InGaZnO<sub>4</sub> in a low-density amorphous state at 5.24 g/cm³, Ga atom (bonded to 4 O at 1.83 to 1.92 Å), non-defective cell, melt-quench realization 7 | HSE06 on r²SCAN geometries (remark: such values missed their lab check; a learned potential made the glass) | quadrupole coupling C_Q of ⁷¹Ga: 20.9 MHz